DFT results

When hexagonal AlC6Ta8Ti [P-6m2, no. 187] (uniaxially strained by -3% along [11-20]) is calculated with PBE (remark: doubtful: the cells may differ in a second way, such as a distortion that only some of them made, so their differences needn't come from the stated change), the average DOS within approximately ±0.4 eV of the Fermi level is 0.425 states/eV per atom, the electron spin polarization in an energy window around EF is 4.42 %, the maximum local spin moment is 0.356 μ_B and the E_strained − E_unstrained is 13.09 meV per atom.